DFT results

compound	system	theory	remark	stable charge across the gap of β-Ga2O3 [e]
Sn on Ga's site near the interface of amorphous Al2O3 on β-Ga2O3(-201)	7.0 Å into β-Ga2O3 from interface 1	DFT (r2SCAN)	one site in one model; shallow levels aren't counted	1